Calculated properties

compound & case & functional & remark & result \\
\hline
elementary step SiBr* → Br* + Si* on the Si-terminated Mo5Si3(110) slab & - & RPBE//rev-vdW-DF2 & - & activation barrier from the adsorbed reactant 1.00 eV \\
splitting of CHCCCHCCO* into co-products CHCCCHC* and CO* on the (100) face of iridium & - & r²SCAN+rVV10//rev-vdW-DF2 & the same calculation in rev-vdW-DF2 missed its lab check & activation barrier from the adsorbed reactant 0.55 eV \\
reaction Al(dmap)Cl* → Al(dmap)* + Cl* on Al/Cu-terminated θ-CuAl2(101) & dmap: 1-dimethylamino-2-propoxide & optB88-vdW//rev-vdW-DF2 & the same calculation in rev-vdW-DF2 missed its lab check & activation barrier from the adsorbed reactant 0.57 eV \\
splitting of CHCHCCHCHCHCCO* into co-products CHCHCCHCHCHC* and CO* on the (100) face of rhodium & - & RPBE//rev-vdW-DF2 & - & activation barrier from the adsorbed reactant 0.65 eV \\
reaction Al(CH3CH(CH2)CH3)2(Cp)* → Al(CH3CH(CH2)CH3)(Cp)* + CH3CH(CH2)CH3* on Al-terminated D023-ZrAl3(110) & - & RPBE//rev-vdW-DF2 & the reactant is unbound in this method, so this means little; the top lies below the separated reactants or products & activation barrier from the adsorbed reactant -0.04 eV \\
Al(CH3)2(a) → Al(CH3)(a) + CH3(a) at the Al-terminated NiAl(100) surface & - & optB88-vdW//rev-vdW-DF2 & the same calculation in rev-vdW-DF2 missed its lab check & activation barrier from the adsorbed reactant 0.01 eV \\
reaction Zr(MeCp)2* → Zr(cyclo[C(CH2)CHCHCHCH])(MeCp)* + H* on Si-terminated ZrSi2(021) (axes c < a < b) & - & optB88-vdW//rev-vdW-DF2 & the same calculation in rev-vdW-DF2 missed its lab check & activation barrier from the adsorbed reactant 1.32 eV \\
decomposition of surface-bound SiH(CH3)3 to surface-bound Si(CH3)3 and H on Ru(0001) with 9.8 coadsorbed O atoms per nm² & supercell area of 1.02 nm² & optB88-vdW//rev-vdW-DF2 & the same calculation in rev-vdW-DF2 missed its lab check on clean surfaces' barriers & activation barrier from the adsorbed reactant 0.37 eV \\
H abstraction from HCOOH* forming HCOO* and H* on Mo(321) functionalized with 1.8 acac per nm² & 1.67 nm² cell, acac: acetylacetonate & r²SCAN+rVV10//rev-vdW-DF2 & the same calculation in rev-vdW-DF2 missed its lab check on clean surfaces' barriers; the layer has a lower arrangement that the search missed & activation barrier from the adsorbed reactant 0.50 eV; reverse activation barrier from the separately adsorbed products 2.30 eV \\
CH2C(C)CH2* → CH2C(C)CH* + H* on Al/Ru-terminated RuAl(110) & - & optB88-vdW//rev-vdW-DF2 & the same calculation in rev-vdW-DF2 missed its lab check & activation barrier from the adsorbed reactant 0.74 eV \\
the reaction AlHCl2* → AlHCl* + Cl* on Al-terminated Ni2Al3(10-11) & - & r²SCAN+rVV10//rev-vdW-DF2 & the same calculation in rev-vdW-DF2 missed its lab check & activation barrier from the adsorbed reactant 0.34 eV; energy of the transition state relative to the gas-phase reactant -2.17 eV \\
reaction Co(tmeda)Cl2* → Co(tmeda)Cl* + Cl* on Si-terminated CoSi2(111) precovered with 5.4 CH3 per nm² & 1.49 nm² cell, tmeda: tetramethylethylenediamine & r²SCAN+rVV10//rev-vdW-DF2 & the same calculation in rev-vdW-DF2 missed its lab check on clean surfaces' barriers; the surface itself rearranges; the barrier may be too low, as DFT didn't follow the whole path & activation barrier from the adsorbed reactant 0.05 eV \\
reaction Si3H8* → SiH3SiH2* + SiH3* on Si-terminated PtSi(011) (axes b < a < c) precovered with 6.3 Cl per nm² & supercell area of 1.58 nm² & RPBE//rev-vdW-DF2 & the reactant is unbound in this method, so this means little & activation barrier from the adsorbed reactant 2.82 eV \\
dissociation of adsorbed Ta(CH3O)3(NH2) to adsorbed Ta(CH3O)2(NH2) and CH3O on N-terminated ε-TaN(10-11) & - & rev-vdW-DF2 & this method missed its lab check & activation barrier from the adsorbed reactant 0.75 eV \\
the reaction CH3N(CH2)CH2* → CH2N(CH2)CH2* + H* on Pt(111) & - & r²SCAN+rVV10//rev-vdW-DF2 & the same calculation in rev-vdW-DF2 missed its lab check & activation barrier from the adsorbed reactant 0.69 eV \\
N(CH3)2* → CH3NCH2* + H* on the Mo/Si-terminated (110) surface of tetragonal MoSi2 & - & rev-vdW-DF2 & this method missed its lab check & activation barrier from the adsorbed reactant 0.93 eV \\